cubic MoIr₇ (Fm-3m) by SevenNet-0 (machine-learned potential) -> formation energy -0.11 eV per atom